Computed values

Crystal; System; Method; Remark; Result
amorphous phase of In-Ga-Zn-O with 1:1:2 cation stoichiometry; "Ga atom (neighbours O at 1.81, 1.88 and 1.88 Å; H at 1.56 Å; nearest metal Zn at 2.71 Å; 1.56 Å from the defect) at interstitial H (charge -1; as H on metal; nearest metals Ga at 1.6 Å, Zn at 1.9 Å, Zn at 2.3 Å, In at 3.0 Å and Zn at 3.2 Å)"; r2SCAN; "not checked against measurements; a learned potential made the glass; usually not the lowest form at this charge; includes a lasting rearrangement of the glass; without the cell's charged background, about 0.2 eV higher per unit of positive charge; with the core hole its sign may differ"; "initial-state Ga 1s binding-energy shift (relative to its element's mean in the defect-free film) 0.36 eV; initial-state Ga 1s binding-energy shift (relative to the same atom without the defect) -0.19 eV"
am-Ga₂O₃; "Ga atom (bonded to 4 O; 2.35 Å from the defect) at interstitial H (charge +1; as a hydroxyl; nearest metals Ga at 2.4 Å, Ga at 2.5 Å, Ga at 2.5 Å, Ga at 2.7 Å and Ga at 2.8 Å)"; r2SCAN; "not checked against measurements; a learned potential made the glass; without the cell's charged background, about 0.2 eV higher per unit of positive charge; with the core hole its sign may differ"; "initial-state Ga 1s binding-energy shift (relative to its element's mean in the defect-free film) 0.21 eV; initial-state Ga 1s binding-energy shift (relative to the same atom without the defect) 0.08 eV"
amorphous phase of In-Ga-Zn-O with 5:1:3 cation stoichiometry; "Ga atom (neighbours O at 1.80, 1.88, 1.88 and 1.92 Å; nearest metal In at 2.91 Å), pristine structure from quench run 1"; r2SCAN; "not checked against measurements; a learned potential made the glass"; initial-state Ga 1s binding-energy shift (relative to its element's mean in the defect-free film) 0.20 eV
amorphous GaZnO_x (Ga/Zn = 5/1); "Ga atom (bonded to 5 O; 3.84 Å from the defect) at an O vacancy holding two H (charge +2; as one H on metal and a hydroxyl; the missing O was bonded to 2 Ga and 2 Zn; nearest metals Ga at 1.8 Å, Zn at 2.2 Å, Ga at 2.3 Å, Zn at 2.5 Å and Ga at 3.2 Å)"; r2SCAN; "not checked against measurements; a learned potential made the glass; without the cell's charged background, about 0.2 eV higher per unit of positive charge; with the core hole its sign may differ"; "initial-state Ga 1s binding-energy shift (relative to its element's mean in the defect-free film) -0.33 eV; initial-state Ga 1s binding-energy shift (relative to the same atom without the defect) 0.07 eV"
InGaZnO₄ (amorphous, low density, 4.75 g/cm³); "Ga atom (bonded to 4 O; 3.76 Å from the defect) at interstitial H (charge +1; as a hydroxyl; nearest metals Zn at 2.4 Å, Zn at 2.4 Å, Ga at 2.7 Å, In at 2.9 Å and Zn at 3.4 Å)"; r2SCAN; "not checked against measurements; a learned potential made the glass; without the cell's charged background, about 0.2 eV higher per unit of positive charge; with the core hole its sign may differ"; "initial-state Ga 1s binding-energy shift (relative to its element's mean in the defect-free film) 0.11 eV; initial-state Ga 1s binding-energy shift (relative to the same atom without the defect) 0.07 eV"
amorphous InGaO_x (In/Ga = 1/1); "Ga atom (with a share of the trapped electrons; neighbours O at 1.88, 1.88 and 1.94 Å; nearest metal Ga at 2.58 Å; 1.59 Å from the defect) at an O vacancy (charge 0; the missing O was bonded to 1 In and 2 Ga; nearest metals Ga at 1.5 Å, Ga at 1.6 Å, In at 2.3 Å, In at 3.5 Å and Ga at 3.6 Å)"; r2SCAN; "not checked against measurements; a learned potential made the glass; includes a lasting rearrangement of the glass; with the core hole its sign may differ"; "initial-state Ga 1s binding-energy shift (relative to its element's mean in the defect-free film) 0.20 eV; initial-state Ga 1s binding-energy shift (relative to the same atom without the defect) 0.18 eV"
amorphous GaZnO_x (Ga/Zn = 1/1); "Ga atom (bonded to 4 O; 1.76 Å from the defect) at an O vacancy (charge +2; the missing O was bonded to 2 Ga and 2 Zn; nearest metals Ga at 1.8 Å, Ga at 2.4 Å, Zn at 2.5 Å, Zn at 2.8 Å and Zn at 2.8 Å)"; r2SCAN; "not checked against measurements; a learned potential made the glass; includes a lasting rearrangement of the glass; without the cell's charged background, about 0.2 eV higher per unit of positive charge; with the core hole its sign may differ"; "initial-state Ga 1s binding-energy shift (relative to its element's mean in the defect-free film) 0.27 eV; initial-state Ga 1s binding-energy shift (relative to the same atom without the defect) 0.47 eV"
amorphous InGaO_x (In/Ga = 1/5); "Ga atom (bonded to 4 O; 3.99 Å from the defect) at an O vacancy holding one H (charge +1; as H on metal; the missing O was bonded to 3 Ga; nearest metals Ga at 1.8 Å, Ga at 2.2 Å, Ga at 2.3 Å, Ga at 2.8 Å and Ga at 3.4 Å)"; r2SCAN; "not checked against measurements; a learned potential made the glass; without the cell's charged background, about 0.2 eV higher per unit of positive charge; with the core hole its sign may differ"; "initial-state Ga 1s binding-energy shift (relative to its element's mean in the defect-free film) 0.08 eV; initial-state Ga 1s binding-energy shift (relative to the same atom without the defect) -0.04 eV"
amorphous phase of In-Ga-Zn-O with 1:4:1 cation stoichiometry; "Ga atom (bonded to 5 O; 2.44 Å from the defect) at interstitial H (charge -1; as a hydroxyl; nearest metals Ga at 2.4 Å, Ga at 2.4 Å, Ga at 2.5 Å, In at 2.7 Å and In at 2.9 Å)"; r2SCAN; "not checked against measurements; a learned potential made the glass; metals trap two of the electrons, and in HSE06 such forms are almost never as stable as charge +1; includes a lasting rearrangement of the glass; without the cell's charged background, about 0.2 eV higher per unit of positive charge; with the core hole its sign may differ"; "initial-state Ga 1s binding-energy shift (relative to its element's mean in the defect-free film) 0.01 eV; initial-state Ga 1s binding-energy shift (relative to the same atom without the defect) -0.22 eV"
amorphous phase of In-Ga-Zn-O with 2:1:1 cation stoichiometry; "Ga atom (bonded to 4 O; 3.77 Å from the defect) at interstitial H (charge -1; as H on metal; nearest metals Ga at 1.5 Å, In at 2.3 Å, In at 2.9 Å, In at 3.1 Å and In at 3.3 Å)"; r2SCAN; "not checked against measurements; a learned potential made the glass; usually not the lowest form at this charge; includes a lasting rearrangement of the glass; without the cell's charged background, about 0.2 eV higher per unit of positive charge; with the core hole its sign may differ"; "initial-state Ga 1s binding-energy shift (relative to its element's mean in the defect-free film) 0.00 eV; initial-state Ga 1s binding-energy shift (relative to the same atom without the defect) 0.12 eV"
amorphous GaZnO_x (Ga/Zn = 1/2); "Ga atom (bonded to 4 O; 3.49 Å from the defect) at interstitial H (charge +1; as a hydroxyl; nearest metals Zn at 2.5 Å, Zn at 2.7 Å, Zn at 2.8 Å, Ga at 2.8 Å and Ga at 3.1 Å)"; r2SCAN; "not checked against measurements; a learned potential made the glass; includes a lasting rearrangement of the glass; without the cell's charged background, about 0.2 eV higher per unit of positive charge; with the core hole its sign may differ"; "initial-state Ga 1s binding-energy shift (relative to its element's mean in the defect-free film) -0.12 eV; initial-state Ga 1s binding-energy shift (relative to the same atom without the defect) 0.12 eV"
amorphous GaZnO_x (Ga/Zn = 2/1); "Ga atom (bonded to 4 O; 3.53 Å from the defect) at an O vacancy holding one H (charge +1; as H on metal; the missing O was bonded to 3 Ga; nearest metals Ga at 1.8 Å, Ga at 2.0 Å, Ga at 2.3 Å, Zn at 3.2 Å and Ga at 3.3 Å)"; r2SCAN; "not checked against measurements; a learned potential made the glass; without the cell's charged background, about 0.2 eV higher per unit of positive charge; with the core hole its sign may differ"; "initial-state Ga 1s binding-energy shift (relative to its element's mean in the defect-free film) 0.08 eV; initial-state Ga 1s binding-energy shift (relative to the same atom without the defect) 0.00 eV"
amorphous In-Ga-Zn oxide (In:Ga:Zn = 1:3:2); "Ga atom (bonded to 5 O; 2.47 Å from the defect) at an O vacancy holding two H (charge +2; as one H on metal and a hydroxyl; the missing O was bonded to 1 In, 1 Ga and 2 Zn; nearest metals Ga at 1.7 Å, Zn at 2.1 Å, Zn at 2.3 Å, In at 2.8 Å and Ga at 3.5 Å)"; r2SCAN; "not checked against measurements; a learned potential made the glass; without the cell's charged background, about 0.2 eV higher per unit of positive charge; with the core hole its sign may differ"; "initial-state Ga 1s binding-energy shift (relative to its element's mean in the defect-free film) 0.71 eV; initial-state Ga 1s binding-energy shift (relative to the same atom without the defect) 0.52 eV"
amorphous phase of In-Ga-Zn-O with 3:2:1 cation stoichiometry; "Ga atom (bonded to 4 O; 2.73 Å from the defect) at an O vacancy holding one H (charge +1; as H on metal; the missing O was bonded to 3 In and 1 Ga; nearest metals In at 1.9 Å, In at 2.2 Å, In at 2.6 Å, Ga at 2.7 Å and In at 3.8 Å)"; r2SCAN; "not checked against measurements; a learned potential made the glass; without the cell's charged background, about 0.2 eV higher per unit of positive charge; with the core hole its sign may differ"; "initial-state Ga 1s binding-energy shift (relative to its element's mean in the defect-free film) 0.14 eV; initial-state Ga 1s binding-energy shift (relative to the same atom without the defect) 0.17 eV"
amorphous phase of In-Ga-Zn-O with 4:1:1 cation stoichiometry; "Ga atom (bonded to 5 O; 3.96 Å from the defect) at an O vacancy (charge +2; the missing O was bonded to 2 In and 2 Zn; nearest metals In at 2.0 Å, Zn at 2.4 Å, In at 2.7 Å, Zn at 2.8 Å and In at 3.4 Å)"; r2SCAN; "not checked against measurements; a learned potential made the glass; includes a lasting rearrangement of the glass; without the cell's charged background, about 0.2 eV higher per unit of positive charge; with the core hole its sign may differ"; "initial-state Ga 1s binding-energy shift (relative to its element's mean in the defect-free film) 0.09 eV; initial-state Ga 1s binding-energy shift (relative to the same atom without the defect) 0.01 eV"
amorphous phase of In-Ga-Zn-O with 1:3:6 cation stoichiometry; "Ga atom (neighbours O at 1.80, 1.83 and 1.85 Å; H at 1.66 Å; nearest metal Zn at 3.09 Å; 1.66 Å from the defect) at an O vacancy holding two H (charge 0; as two H on metals; the missing O was bonded to 1 In, 1 Ga and 2 Zn; nearest metals Ga at 1.8 Å, Zn at 1.8 Å, Zn at 2.5 Å, In at 2.9 Å and Zn at 3.5 Å)"; r2SCAN; "not checked against measurements; a learned potential made the glass; includes a lasting rearrangement of the glass; with the core hole its sign may differ"; "initial-state Ga 1s binding-energy shift (relative to its element's mean in the defect-free film) 0.28 eV; initial-state Ga 1s binding-energy shift (relative to the same atom without the defect) 0.29 eV"